SnSi3CGe3 [R3m] by MACE-MPA-0 (machine-learned potential) => cell volume per atom 20.4 Å³/atom